- YAg₄In in F4̄3m: DFT-r2SCAN single-crystal elastic constant C11 134 GPa, single-crystal elastic constant C12 71.1 GPa, single-crystal elastic constant C44 47.5 GPa
- BaSrCa₆ in P6̄m2: DFT-r2SCAN single-crystal elastic constant C11 22.8 GPa, single-crystal elastic constant C12 14.4 GPa, single-crystal elastic constant C13 5.4 GPa, single-crystal elastic constant C33 36.9 GPa, single-crystal elastic constant C44 5.9 GPa
- ZrSiP₂ in Pm: DFT-r2SCAN single-crystal elastic constant C11 195 GPa, single-crystal elastic constant C12 77.8 GPa, single-crystal elastic constant C13 64.9 GPa, single-crystal elastic constant C22 249 GPa, single-crystal elastic constant C23 59.8 GPa, single-crystal elastic constant C33 239 GPa
- BaMg₁₁Al in C2/m: DFT-r2SCAN single-crystal elastic constant C11 68.1 GPa, single-crystal elastic constant C12 20.0 GPa, single-crystal elastic constant C13 21.1 GPa, single-crystal elastic constant C22 71.3 GPa, single-crystal elastic constant C23 21.5 GPa, single-crystal elastic constant C33 66.7 GPa
- Ba₈InSn₂ in C2/m: DFT-r2SCAN single-crystal elastic constant C11 27.0 GPa, single-crystal elastic constant C12 11.1 GPa, single-crystal elastic constant C13 9.3 GPa, single-crystal elastic constant C22 34.0 GPa, single-crystal elastic constant C23 11.8 GPa, single-crystal elastic constant C33 24.6 GPa
- SrCaCo(PO4)2 in P-1: r2SCAN+U single-crystal elastic constant C45 -1.9 GPa, single-crystal elastic constant C46 -1.1 GPa, single-crystal elastic constant C56 2.8 GPa
- BiCo₂GaS₆ in P2₁/m: DFT-r2SCAN single-crystal elastic constant C11 99.1 GPa, single-crystal elastic constant C12 29.9 GPa, single-crystal elastic constant C13 26.1 GPa, single-crystal elastic constant C22 174 GPa, single-crystal elastic constant C23 38.1 GPa, single-crystal elastic constant C33 120 GPa
- NaCuTiS₃ in Pnma: DFT-r2SCAN single-crystal elastic constant C11 55.5 GPa, single-crystal elastic constant C12 19.1 GPa, single-crystal elastic constant C13 18.4 GPa, single-crystal elastic constant C22 135 GPa, single-crystal elastic constant C23 35.2 GPa, single-crystal elastic constant C33 126 GPa
- Na₂NpPuN₄ in P2/m: DFT-r2SCAN single-crystal elastic constant C44 43.2 GPa, single-crystal elastic constant C55 42.5 GPa, single-crystal elastic constant C66 43.4 GPa, single-crystal elastic constant C15 3.4 GPa, single-crystal elastic constant C25 -38.8 GPa, single-crystal elastic constant C35 -49.4 GPa
- Ti₃NbS₆ in R3̄: DFT-r2SCAN single-crystal elastic constant C15 -1.3 GPa
- Ge₄SiSe₆ in Cc: r2SCAN+rVV10 (remark: elastically unstable) single-crystal elastic constant C46 6.2 GPa
- NbNiPd₂ in Pmmn: DFT-r2SCAN single-crystal elastic constant C44 64.0 GPa, single-crystal elastic constant C55 63.7 GPa, single-crystal elastic constant C66 44.3 GPa
- Pb₃(SeO₃)₂I₂ in C2/c: DFT-r2SCAN single-crystal elastic constant C46 0.2 GPa
- Hf₇TiO₁₆ in P1̄: DFT-r2SCAN single-crystal elastic constant C45 3.4 GPa, single-crystal elastic constant C46 -10.7 GPa, single-crystal elastic constant C56 17.7 GPa
- ScInF4 in C2/c: DFT-r2SCAN single-crystal elastic constant C46 -2.1 GPa
- C17H14CuN3S in P-1: r2SCAN+rVV10 single-crystal elastic constant C11 43.1 GPa, single-crystal elastic constant C12 10.5 GPa, single-crystal elastic constant C13 15.2 GPa, single-crystal elastic constant C22 19.2 GPa, single-crystal elastic constant C23 10.0 GPa, single-crystal elastic constant C33 17.1 GPa
- In2AlVO6 in R3: r2SCAN+U single-crystal elastic constant C15 -5.7 GPa
- HoRh₂B₂C in I4/mmm: DFT-r2SCAN single-crystal elastic constant C11 295 GPa, single-crystal elastic constant C12 185 GPa, single-crystal elastic constant C13 171 GPa, single-crystal elastic constant C33 311 GPa, single-crystal elastic constant C44 24.4 GPa, single-crystal elastic constant C66 151 GPa
- CaMgNi₄ in F4̄3m: DFT-r2SCAN single-crystal elastic constant C11 177 GPa, single-crystal elastic constant C12 86.8 GPa, single-crystal elastic constant C44 64.6 GPa
- TlIn3S5 in C2/m: DFT-r2SCAN single-crystal elastic constant C44 9.3 GPa, single-crystal elastic constant C55 22.3 GPa, single-crystal elastic constant C66 18.2 GPa, single-crystal elastic constant C15 -4.2 GPa, single-crystal elastic constant C25 -7.1 GPa, single-crystal elastic constant C35 -11.2 GPa
- KLaP₂S₆ in P2₁/c: DFT-r2SCAN single-crystal elastic constant C46 -5.7 GPa
- CuIn3As2Te2 in P-4m2: r2SCAN+rVV10 single-crystal elastic constant C11 94.8 GPa, single-crystal elastic constant C12 27.0 GPa, single-crystal elastic constant C13 45.4 GPa, single-crystal elastic constant C33 77.5 GPa, single-crystal elastic constant C44 33.3 GPa, single-crystal elastic constant C66 15.6 GPa
- HoCu₄In in F4̄3m: DFT-r2SCAN single-crystal elastic constant C11 185 GPa, single-crystal elastic constant C12 86.2 GPa, single-crystal elastic constant C44 69.3 GPa
- Ba₃PtS₂ in Immm: r2SCAN+rVV10 single-crystal elastic constant C44 17.4 GPa, single-crystal elastic constant C55 42.0 GPa, single-crystal elastic constant C66 16.8 GPa